{"compound": "amorphous SiO2 with 4.1 OH per nm²", "system": "surface O atom (bonded to Si, and to Hf of the adsorbate; 0.5 Å below the adsorbate-free surface's top heavy atom) beside the adsorbed product of the step (O)2HfCl2* + H2O → (O)2HfCl(OH)* + HCl (earlier: HfCl4 binds at O-H and loses Cl as HCl, then the grafted group loses Cl as HCl to another O-H), coverage 0.69 per nm²", "method": "r2SCAN ΔSCF on r2SCAN+rVV10 geometries", "remark": "its lab check passed, but had no case like this; one small patch, and a learned potential made the glass; the surface is metastable, as it has a lower form; the product may have lower forms", "oxygen 1s ionisation energy referred to the adsorbate-free surface's vacuum level after calibration against a single measured line [eV]": 537.04, "ΔBE(O 1s) vs. the substrate peak [eV]": -1.17, "initial-state contribution to the O 1s core-level shift relative to the substrate peak [eV]": -0.84, "final-state contribution to the O 1s core-level shift relative to the substrate peak [eV]": -0.33}